Simulation summary

Q: What does r²SCAN+rVV10 give for the (10-10) surface of hexagonal manganese monotelluride (Te termination above 2 Mn, from the bulk band edges)?
A: The conduction band minimum below the vacuum level is 4.42 eV.

Task: estimate the HSE06 result for the (001) surface of Sr2Zn2As3 [C2/m, #12] (Sr termination above As, from the bulk band edges).
Answer: conduction band minimum below the vacuum level 2.67 eV

Task: estimate the r²SCAN result for the (10-10) surface of Ba2Mg12Sn7 [P-3, #147] (Mg termination above Sn and Ba, from the bulk band edges).
Answer: conduction band minimum below the vacuum level 2.94 eV

Task: estimate the r²SCAN+rVV10 result for the (100) surface of ordered Mg0.5Cd0.5Te [P-4m2, #115] (MgTe termination above CdTe, from the bulk band edges).
Answer: conduction band minimum below the vacuum level 3.73 eV

Task: estimate the r²SCAN result for the (001) surface of weberite-type La3TaO7 [Cmcm, #63] (La2O3 termination above 2 O, from the bulk band edges).
Answer: conduction band minimum below the vacuum level 0.06 eV

Task: estimate the r²SCAN+U result for the (010) surface of KBaFeO3 [Cmce] (ending in K over O, from the bulk band edges).
Answer: conduction band minimum below the vacuum level -0.03 eV

Q: What does r²SCAN give for the (012) surface of K2(OH)Br [P2_1/m, #11] (KHBr termination above O, from the bulk band edges)?
A: The conduction band minimum below the vacuum level is 1.08 eV.

Task: estimate the HSE06 result for the (21-30) surface of gadolinium indate (GdInO3) [P6_3cm, #185] (half a plane of O termination above 0.5 In (out of GdInO), half a plane of O, GdIn0.5O2 (out of GdInO3) and GdInO3, from the bulk band edges).
Answer: conduction band minimum below the vacuum level 3.00 eV

Task: estimate the HSE06 result for the (010) surface of Ba2HoInSe5 [Cmc2_1, #36] (Se termination above InSe, from the bulk band edges) (remark: 4f levels left out).
Answer: conduction band minimum below the vacuum level 4.22 eV

Q: What does r²SCAN+rVV10 give for the (101) surface of rubidium tetrathiotungstate (Rb2WS4) [Pnma, #62] (Rb termination above 2 S and S, from the bulk band edges)?
A: The conduction band minimum below the vacuum level is 3.01 eV.

Task: estimate the r²SCAN+U result for the (11-20) surface of 2H-silver iron oxide [P6_3/mmc, #194] (half a plane of AgFeO2 termination above AgFeO2, from the bulk band edges).
Answer: conduction band minimum below the vacuum level 3.69 eV

Task: estimate the r²SCAN+rVV10 result for the (100) surface of C8H12CoN2O4S [Pmc21] (ending in H over N, from the bulk band edges).
Answer: conduction band minimum below the vacuum level 3.58 eV

Q: What does r²SCAN give for the (11-20) surface of Y6TeO12 [R-3] (ending in Y over O, from the bulk band edges)?
A: The conduction band minimum below the vacuum level is 0.90 eV.

Q: What does r²SCAN+U give for the (010) surface of Y2MnCrO6 [P2_1/c, #14] (2 O termination above Y, pattern: 1 of 2 that end so, from the bulk band edges)?
A: The conduction band minimum below the vacuum level is 4.04 eV.

Q: What does r²SCAN+rVV10 give for the (100) surface of K2AuSb [Cmcm, #63] (K termination above AuSb, from the bulk band edges)?
A: The conduction band minimum below the vacuum level is 0.86 eV.

Q: What does r²SCAN give for the (010) surface of SrSiN2 [P2_1/c, #14] (Sr termination above N, from the bulk band edges)?
A: The conduction band minimum below the vacuum level is 0.40 eV.

Task: estimate the HSE06 result for the (0001) surface of trigermanium tetranitride (Ge3N4) [P31c, #159] (3 N termination above 3 Ge, from the bulk band edges).
Answer: conduction band minimum below the vacuum level 3.57 eV

Task: estimate the r²SCAN+U result for the (01-11) surface of Al4Cr2O9 [P-3c1, #165] (half a plane of O termination above Al, half a plane of O and O, from the bulk band edges).
Answer: conduction band minimum below the vacuum level 2.44 eV

Q: What does r²SCAN give for the (001) surface of Cu2ZrF8 [I222, #23] (2 F termination above Cu and 2 F, from the bulk band edges)?
A: The conduction band minimum below the vacuum level is 5.76 eV.

Task: estimate the HSE06 result for the (101) surface of ordered Hf0.875Zr0.125O2 [I-4m2, #119] (2 O termination above 2 O and Hf3Zr, from the bulk band edges).
Answer: conduction band minimum below the vacuum level 2.01 eV

Q: What does r²SCAN+rVV10 give for the (001) surface of Ba2CaSnS4 [P2/m] (ending in half a plane of BaSn over S, from the bulk band edges)?
A: The conduction band minimum below the vacuum level is 1.24 eV.

Task: estimate the r²SCAN+rVV10 result for the (01-1) surface of BOS [P1] (ending in 2 S over 2 B, from the bulk band edges).
Answer: conduction band minimum below the vacuum level 4.42 eV

Q: What does HSE06 give for the (10-1) surface of NaCr3O8 [C2/m] (ending in 2 O over 2 O and Cr, from the bulk band edges)?
A: The conduction band minimum below the vacuum level is 5.24 eV.

Q: What does HSE06 give for the (110) surface of C15H16AgN3O3S [P-1] (ending in 2 H (out of C2H5S) over half a plane of C, C2H3S (out of C2H5S) and C3H, from the bulk band edges)?
A: The conduction band minimum below the vacuum level is 1.90 eV.

Q: What does r²SCAN+U give for the (100) surface of Ga2CrMoO6 [C2/c, #15] (Ga termination above O, from the bulk band edges)?
A: The conduction band minimum below the vacuum level is 4.27 eV.

Task: estimate the HSE06 result for the (10-10) surface of CaAgSb [P6_3mc, #186] (half a plane of Ca termination above AgSb, from the bulk band edges).
Answer: conduction band minimum below the vacuum level 1.50 eV

Task: estimate the HSE06 result for the (010) surface of CuCo3(PO4)4 [Pm] (ending in O over O and CuCoP2O4, from the bulk band edges).
Answer: conduction band minimum below the vacuum level 7.80 eV

Task: estimate the HSE06 result for the (21-31) surface of Li2MoO4 [R-3] (ending in Li over Li and O, from the bulk band edges).
Answer: conduction band minimum below the vacuum level 2.26 eV

Q: What does HSE06 give for the (40-1) surface of Bi2OS2 [C2/m, #12] (half a plane of Bi termination above S (out of OS), O (out of OS), half a plane of Bi and S, from the bulk band edges)?
A: The conduction band minimum below the vacuum level is 3.18 eV.

Task: estimate the HSE06 result for the (011) surface of Ba2P2S6 [P21/c] (ending in BaS over S, from the bulk band edges).
Answer: conduction band minimum below the vacuum level 1.97 eV

Q: What does HSE06 give for the (11-1) surface of LaAsO3 [P2_1/m, #11] (O termination above AsO, from the bulk band edges)?
A: The conduction band minimum below the vacuum level is 2.09 eV.

Task: estimate the r²SCAN result for the (0001) surface of KYO2 [R-3m, #166] (half a plane of K termination above O, from the bulk band edges) (remark: The ionisation energy lies outside the usual range, so it may be wrong).
Answer: conduction band minimum below the vacuum level -2.97 eV